DFT results

rev-vdW-DF2 gives SiH2Br adsorbed on Si-terminated C49-TiSi2(021) (axes a < c < b) a total net Bader charge summed over the adsorbate atoms of -0.26 e, an adsorption-induced work function shift Δφ for a surface area of 1.36 nm² per adsorbate of -0.06 eV and a maximum harmonic vibrational wavenumber of the adsorbate of 2169 cm^-1.
r2SCAN gives the (111) surface of CeO2 (space group Fm-3m) (fluorite-type structure, 15.7 Å slab, relaxed in the 1×1 cell, cut between atomic planes 1.57 Å apart, with O outermost on both sides, for the O atom 1.55 Å below the outermost atom) an out-of-plane displacement Δz from the bulk site (positive outward) of -0.03 Å, an in-plane displacement from the bulk position of 0.00 Å, a net Bader charge of -1.18 e and a shortest O-Ce interatomic distance of 2.326 Å.
ωB97M-V/SMD//B3LYP-D4 predicts that HF-induced splitting of Si(NH2)3-N(CH3)SiH3 (SiCN model cluster) at its Si–N bond with H3O⁺ as co-reactant under aqueous conditions (1 M pre-complexed etchant, +3 explicit H2O, associative route) (remark: this method missed its lab check; in ωB97M-V/SMD it lies below a neighboring minimum, so is no barrier from that side) has a Gibbs free energy of the fourth transition state (H transfer) relative to the separated reactants at 25 °C of -124.4 kJ mol⁻¹.
r2SCAN predicts that Cl at the fcc Cu Σ13 (320)[001] symmetric tilt boundary (area per solute atom of 0.69 nm²) (remark: only its sign was checked against measurements) has a free-surface minus interface segregation energy per solute atom (Rice-Wang, negative = embrittling), with the most stable site on either fracture surface of -3.16 eV and a W_sep(segregated) − W_sep(clean), solute at the lowest-energy site on either fracture surface of -0.73 J/m^2.
r²SCAN-D4//ωB97X-D3(BJ) gives gaseous PdF2 (name: palladium difluoride) (remark: not checked against measurements) an E(neutral) − E(anion) at the anion's equilibrium geometry of 3.48 eV.
r2SCAN gives a Zn atom (bonded to 5 O at 1.99 to 2.21 Å) in InGaZnO4 in the amorphous phase (pristine, quenched model 5) (remark: such values missed their lab check; a learned potential made the glass) an electric quadrupole interaction constant C_Q(⁶⁷Zn) of 19.3 MHz and an asymmetry parameter of the nuclear quadrupole interaction of 0.25.
r²SCAN with HSE06 band edges predicts that interstitial W in hexagonal La2O3 (space group P-3m1) (in the growth that favours it most, with chemical potentials relative to the elements of 0 eV for W) (remark: a lower state may be missing; not checked against measurements) has a defect formation energy at the valence band maximum (q = +3) of -4.03 eV, a defect formation energy at the valence band maximum (q = +2) of -1.17 eV, a defect formation energy at the valence band maximum (q = +1) of 2.16 eV and a defect formation energy at the valence band maximum (q = 0) of 6.10 eV.
r2SCAN gives GaN (wurtzite), Lu content 16.7% of cation sites (Ga40Lu8N48 SQS (one configuration), (0001) film strained biaxially by +3%, homogeneous +P to -P or reverse switching through the layered hexagonal structure) (remark: the same calculation in r2SCAN+rVV10 missed its lab check; real films switch at far lower fields) an intrinsic Ec from the steepest slope of the path (forward) of 27.1 MV/cm and an intrinsic coercive field from the maximum slope of the switching path, backward of 27.2 MV/cm.
r2SCAN gives O_i in a-In-Zn-O (In:Zn = 5:1) (charge -2, as an oxide ion, with O bonded to Zn at 2.01 Å, In at 2.17 Å, In at 2.18 Å, Zn at 2.25 Å) (remark: a learned potential made the glass) a highest defect-mode frequency in the harmonic, fixed-host approximation of 444 cm^-1 and a QTAIM charge of that O atom of -1.31 e.
LC-ωPBE-D3(BJ)/SMD//B3LYP-D4 predicts that hydrolytic Si–N scission by liquid H2O in a SiF3-NHSiH3 cluster representing silicon nitride (microsolvated by 3 additional waters, in pure water, associative channel) (remark: this method missed its lab check) has a Gibbs free energy change from the separated reactants to the product complex at 25 °C of -50.3 kJ mol⁻¹.
rev-vdW-DF2 predicts that the reaction CH2C(O)CC(C)O* → CH2C(C)O* + CCO* on Mo(110) has a breaking C–C bond length in the transition state of 1.93 Å, a magnitude of the TS imaginary frequency with the slab atoms held fixed of 402 cm^-1, a net QTAIM charge on the adsorbate in the transition state of -2.42 e and a ZPE correction to the forward barrier of -0.03 eV.
r²SCAN-D4//ωB97X-D3(BJ) predicts that the gas-phase ion-pair formation e⁻ + SiF3(dmp) → SiF3⁻ + dmp⁺ (rearranged) + e⁻ (dmp: 3-dimethylaminopropyl) (remark: not checked against measurements) has a 0 K thermochemical threshold energy of 7.04 eV.
RPBE//rev-vdW-DF2 predicts that the reaction Ru(dmbd)(CO)3* + O* → Ru(CO)3* + CH3C(CH2)C(CH2)(CH3)O* on Ru(0001) precovered with 5.0 O per nm² (1.59 nm² cell, dmbd: 2,3-dimethylbutadiene) (remark: only an estimate, as no saddle converged; the clean surface's cell may differ in width; the clean surface's value is doubtful) has a difference in gas-referenced transition-state energy between the covered and clean surfaces (covered − clean) of 2.03 eV.
HSE06 on r²SCAN geometries gives an O atom (bonded to 1 In and 3 Zn; 2.33 Å from the defect) at interstitial H (charge -1; as a hydroxyl; nearest metals Zn at 2.5 Å, Zn at 2.5 Å, Zn at 2.7 Å, In at 2.9 Å and Zn at 3.1 Å) in amorphous ternary oxide containing indium and zinc in a mole ratio of 1 to 2 (remark: such values missed their lab check; a learned potential made the glass; it may ionize in a larger cell; metals trap two of the electrons, and in HSE06 such forms are almost never as stable as charge +1; includes a lasting rearrangement of the glass) a ¹⁷O C_Q of -2.32 MHz.
PBEsol + non-self-consistent spin-orbit coupling on rescaled r²SCAN geometries gives a suspended (112)-oriented film, 0.43 nm in thickness, of tantalum phosphide (TaP) (space group I4_1md) (4 atomic layers thick, inequivalent surfaces, Ta termination on top, current in the [1-10] direction at 300 K) (remark: not checked against measurements; very sensitive to the Fermi level) a ballistic conductance per unit width G/W of 0.372 G₀/nm, a ballistic conductance per unit cross-sectional area of 0.0668 ×10¹⁵ S/m², a conductance per unit cross section relative to bulk in the ballistic limit of 1.75 and a conductivity normalised by its bulk value at the same constant τ of 0.963.
r²SCAN+rVV10//rev-vdW-DF2 predicts that RhO2(a) → RhO(a) + O(a) on the Rh(111) facet (remark: this method puts whole depositions too far uphill; the slab's lower magnetic state isn't used) has a ΔE_rxn (species adsorbed separately) of 0.12 eV.
harmonic transition-state theory on optB88-vdW//rev-vdW-DF2 predicts that the reaction Ni(CO)4* → Ni(CO)3* + CO* on Al/Ni-terminated NiAl(110) precovered with 4.3 CO per nm² (A = 0.94 nm²) (remark: the same calculation in rev-vdW-DF2 missed its lab check on clean surfaces' barriers; any barrier to entering the layer is left out; may be too fast, as any rise to the separated fragments isn't counted) has a log10 of the reactive sticking probability at 300 °C, assuming no blocking by the layer of -1.6.
ωB97M-V/SMD//B3LYP-D4 gives the aqueous oxidation of the Ge-H bond of GeH(GeH3)2-H (a cluster model of germanium) by H2O2 with HF (3 additional explicit water molecules, 1 M preassociated etchant, single-step oxidation) (remark: this method missed its lab check; B3LYP-D4 and ωB97M-V disagree, so the saddle may be misplaced; probably too high, as this functional overestimates saddles with a long O-O bond; ωB97M-V's barriers for Ge and SiGe are far above those from measured etch rates) a ΔG‡(25 °C, largest rise from reactants or any earlier minimum) of 145.9 kJ mol⁻¹ and a log10(k_Eyring/s⁻¹) per bond at 25 °C with 1 mol/L pre-associated etchant of -12.8.
HSE06 on r²SCAN+rVV10 geometries predicts that anatase TiO2 with 1 Y for Ti and 1 Sb for Ti in 8 formula units (lowest arrangement found, stress-free, space group P1) (remark: not checked against measurements) has a calculated band gap of 3.81 eV.
r2SCAN predicts that an H atom (of a hydroxyl; nearest O at 0.971 and 2.34 Å; its O has In at 2.14 Å (which has 6 O), In at 2.24 Å (6 O), In at 2.31 Å (5 O)) at interstitial H (charge -1; as a hydroxyl; nearest metals In at 2.4 Å, In at 2.7 Å, In at 2.7 Å, In at 2.8 Å and In at 3.0 Å) in amorphous In-Ga oxide (In:Ga = 1:2) (remark: such values missed their lab check, which had only other elements; a learned potential made the glass; it may ionize in a larger cell; metals trap two of the electrons, and in HSE06 such forms are almost never as stable as charge +1; includes a lasting rearrangement of the glass) has a ²H C_Q of 0.279 MHz and an asymmetry parameter of the nuclear quadrupole interaction of 0.06.
optB88-vdW//rev-vdW-DF2 predicts that CH3CH(CH3)OH/γ-TiAl(110) (Al-terminated) (remark: the same calculation in rev-vdW-DF2 missed its lab check on binding energies) has a harmonic Gibbs free energy of adsorption at 10 Pa and 200 °C of 0.33 eV, a harmonic Gibbs free energy of adsorption at 10 Pa and 300 °C of 0.58 eV and a harmonic Gibbs free energy of adsorption at 10 Pa and 400 °C of 0.82 eV.
r²SCAN+rVV10 predicts that AlMe2Cl adsorbed on bare rutile TiO2(110) (coverage 0.87 per nm², intact) has a q_ads (Bader, net) of 0.16 e and an adsorption-induced change in vacuum level, ΔE_vac of 0.33 eV.
transition-state theory on rev-vdW-DF2//r²SCAN+rVV10 gives the reaction WF6 → WF5* + F* at a full inhibitor layer of acetylacetone (enol) (bound by Hacac → C5H7O2* + ½ H2; 3.4 per nm²) on bare TiN(100) surface (1.78 nm² surface unit cell, gas-phase pressure of 10 Pa) (remark: not checked against measurements; a product has no bond to the surface, and might desorb; each molecule is taken to wait as the bound ion; its electronic state is in doubt; the adsorbed precursor is ionized, so this holds only at about one per cell; the product can fall back, so it assumes a further step that takes 1 s; with estimated vibrations) a log10 of the net turnover frequency in s⁻¹ at 250 °C, neglecting competing reactions of -15.4, a log10 of the net turnover frequency in s⁻¹ at 400 °C, neglecting competing reactions of -12.2 and a log10 of the net turnover frequency in s⁻¹ at 550 °C, neglecting competing reactions of -11.5.
r2SCAN gives an O-vacancy defect near the SiO2–4H-SiC(1-100) interface (distance to interface 2 = 1.2 Å, in a-SiO2, Si coordination number 2) (remark: one site in one model; a metastable level in HSE06; the defect moves or rebonds away from this site; the same calculation in HSE06 missed its lab check) a 0/-1 trap level above the valence band edge of 4H-SiC of 1.98 eV and a -1/-2 trap level above the valence band edge of 4H-SiC of 2.02 eV.